With PBE+D3(BJ), we obtain for ordered In0.5Ga0.5Se (P-6m2, no. 187) a C33 of 37.13 GPa, a C44 of 8.36 GPa and a Poisson's ratio ν_H in the Hill approximation of 0.264.
Calculations on SnSeS (P-3m1, no. 164) with PBE+D3(BJ) yield a C33 of 29.97 GPa, a C44 of 11.12 GPa and a Poisson's ratio ν_H in the Hill approximation of 0.245.
Calculations on YSc2InN4 (I4/mmm) with DFT (LDA) yield a C33 of 363.2 GPa, a C44 of 130.8 GPa, a Poisson's ratio ν_H in the Hill approximation of 0.238, a polycrystalline longitudinal sound velocity of 7.905 km/s, a speed of sound (shear waves, polycrystal) of 4.633 km/s and a Debye temperature from elastic constants of 665.9 K.
With GFN1-xTB (tight binding), we obtain for NbWMo2S8 (P3m1) a C33 of 89.73 GPa and a C44 of 4.44 GPa.
Calculations on boron monophosphide (BP) (R3m, no. 160) with rev-vdW-DF2 yield a C33 of 23.40 GPa and a C44 of 7.27 GPa.
With rev-vdW-DF2, we obtain for ordered W0.5Mo0.5Te2 (P-6m2, no. 187) a C33 of 46.69 GPa, a C44 of 20.82 GPa and a Poisson's ratio ν_H in the Hill approximation of 0.185.
Calculations on WRe3 (P4/mmm, no. 123) with DFT-PBEsol yield a C33 of 471.8 GPa, a C44 of 187.2 GPa, a Poisson's ratio ν_H in the Hill approximation of 0.344, a polycrystalline longitudinal sound velocity of 5.108 km/s, a speed of sound (shear waves, polycrystal) of 2.488 km/s and a Debye temperature from elastic constants of 338.1 K. As measured, WRe3 (α-Mn type, I-43m) has a Debye temperature of 348 K (calorimetric).
Calculations on CaMg2Bi2 (P-3m1, no. 164) (fixed CaMg2Sb2 cell) with WC yield a C33 of 74.52 GPa, a C44 of 32.72 GPa, a Poisson's ratio ν_H in the Hill approximation of 0.266, a polycrystalline longitudinal sound velocity of 3.790 km/s, a speed of sound (shear waves, polycrystal) of 2.141 km/s and a Debye temperature from elastic constants of 233.1 K.